When a (110)-oriented slab of AlAs (~14 Å thick) is calculated with revPBE+D3, the ionization energy is 5.15 eV.
We ran HSE06+D3(BJ) on the Al2GaP2As (11-20) surface (space group P3m1) (7.9 Å slab) and found that its ionization energy is 5.92 eV.
We ran LDA on an atomically thin sheet of WMoO6 (space group Pmn21) (thickness of 2 layers) and found that its ionization energy is 9.07 eV.
We ran LDA on the SnSi2Ge3 (11-20) surface (space group P3m1) (4.1-Å-thick slab passivated with hydrogen) and found that its ionization energy is 5.07 eV.
When the Li2CaGeO4 (100) surface (space group I-42m) (10.3 Å slab) is calculated with PBE, the ionization energy is 6.97 eV.
We ran LDA on the (11-20) surface of ScTlS2 (space group P63/mmc) (7.5 Å film) and found that its ionization energy is 5.01 eV.
When the (11-20) surface of InGaPSb (space group P3m1) (6.4 Å film) is calculated with PBE, the ionization energy is 4.89 eV.
We ran HSE06@PBE on the (010) surface of iridarsenite (IrAs2) (space group P21/c) (6.1 Å film) and found that its ionization energy is 5.29 eV.
We ran r²SCAN on the (010) surface of Ge2ScSbTe5 (space group Cm) (5.9 Å film) and found that its ionization energy is 4.71 eV.
We ran LDA on an atomically thin sheet of InS and found that its ionization energy is 6.55 eV.
When the (10-10) surface of cinnabar-type HgSe (space group P3121) (6.2 Å film) is calculated with r²SCAN, the ionization energy is 5.73 eV. In the lab, HgSe (F-43m) shows an ionisation energy of 5.8 eV (photoelectric threshold).
When the GeSi5 (11-20) surface (space group P3m1) (3.9-Å-thick slab passivated with hydrogen) is calculated with WC, the ionization energy is 5.04 eV.
We ran PBE0@PBE on the β-LiAsSe2 (010) surface (5.4 Å slab) and found that its ionization energy is 6.17 eV.
When an atomically thin sheet of orthorhombic TlI (thickness of 2 layers) is calculated with rev-vdW-DF2, the ionization energy is 5.28 eV. Experimentally, TlI (Cmcm) has an ionisation energy of 5.6 eV (p-type).
When the PbSnTe2 (110) surface (space group P4/mmm) (19.4 Å slab) is calculated with RPBE, the ionization energy is 4.17 eV.
When the TiGeO4 (001) surface (space group P21/c) (7.4 Å slab) is calculated with TPSS, the ionization energy is 6.63 eV.
We ran HSE06@PBE on the Ca2NF (11-20) surface (space group R-3m) (7.1 Å slab) and found that its ionization energy is 3.59 eV.
We ran r²SCAN on the Zn5S4Te (100) surface (space group I-4m2) (5.9 Å slab) and found that its ionization energy is 5.24 eV.
We ran PBEsol on the In5P3Sb2 (100) surface (space group I-4m2) (4.3 Å slab) and found that its ionization energy is 4.78 eV.
When a (110) film of KNaH2 (about 10 Å thick ({100} on the underlying cubic axes), with Ag for the outermost K) is calculated with HSE06@PBE, the ionization energy is 4.82 eV.
We ran PW91 on the (110) surface of BN (space group F-43m) (6.4 Å film) and found that its ionization energy is 6.59 eV.
We ran PBE on the (11-20) surface of Ca3SSe2 (space group P-6m2) (6.1 Å film) and found that its ionization energy is 4.51 eV.
When the BaS (11-20) surface (space group P63/mmc) (4.4 Å slab) is calculated with PBE, the ionization energy is 4.62 eV. When BaS (cubic, Fm-3m) is measured, the ionisation energy is 4.9 eV (298 K, photoelectric threshold).
When the (11-20) surface of MgZnO2 (space group R3m) (8.1 Å film) is calculated with PBE0@PBE, the ionization energy is 7.40 eV.